GGA-PBEsol run on HfTa4Nb2C7 (C2/m), neutral vacant carbon site (Va(C)) (next to 2 Hf, 1 Nb and 3 Ta), 28-site supercell finished: electronic DOS in a window of about ±0.4 eV centered on the Fermi energy = 0.332 states/eV per atom
GGA-PBEsol run on Mg2Pt6B (Fm-3m), substitutional cadmium on the magnesium site (Cd(Mg)), on 1 of 8 sublattice sites finished: electronic DOS in a window of about ±0.4 eV centered on the Fermi energy = 0.485 states/eV per atom